Crystal & Space group & Theory & Remark & Result \\
\hline
CrHf2Pd & Fm-3m & DFT (r2SCAN) & doubtful & mean Fermi velocity 2.899 10⁵ m/s \\
monoclinic In3AlP2Sb2 & C2, No. 5 & DFT-PBEsol & - & computed band gap 0.00 eV \\
rhombohedral Nb2Co3Cu & R-3m, No. 166 & DFT (r2SCAN) & - & volume 12.7 Å³ per atom \\
cubic Na2HgF6 & Fm-3m, No. 225 & PET-MAD-S 1.6 (machine-learned potential) & - & formation energy -1.78 eV per atom \\